Computed values

Crystal & Symmetry & Case & Method & Mean outward shift of the defect site's first shell of neighbours [Å] & Largest shift of a host atom [Å] \\
\hline
Y2Sc3In3N8 & Cmm2 & neutral N vacancy (next to 1 In, 3 Sc and 2 Y), 32-atom cell & DFT (r2SCAN) & 0.051 & 0.278 \\
TiZr$_{6}$C$_{7}$ & No. 166 & neutral Zr vacancy defect (site 1 of 3), 42-atom supercell & DFT (r2SCAN) & 0.146 & 0.161 \\
Al$_{2}$CuMo & No. 123 & neutral Mo-on-Cu antisite, 32-atom supercell & DFT (r2SCAN) & 0.031 & 0.088 \\
Al$_{4}$Cu$_{2}$Ni & No. 139 & neutral Al-on-Ni antisite, 28-atom supercell & DFT (r2SCAN) & 0.117 & 0.141 \\
MgRh4In3 & I4/mmm & neutral Rh vacancy, 32-atom cell & DFT (r2SCAN) & -0.026 & 0.039 \\
SnHfGe$_{2}$O$_{8}$ & No. 12 & neutral O vacancy defect (next to 1 Ge, 1 Hf and 1 Sn), 36-atom supercell & hybrid DFT (HSE06) & -0.009 & 0.400 \\
Rb$_{2}$As$_{2}$SSe$_{3}$ & No. 1 & neutral Se-on-S antisite, 32-atom supercell & hybrid DFT (HSE06) & 0.072 & 0.158 \\
Zn$_{4}$TaZr$_{5}$ & No. 123 & neutral Zn vacancy defect (next to 1 Ta, 5 Zn and 8 Zr), 40-atom supercell & DFT (r2SCAN) & -0.044 & 0.106 \\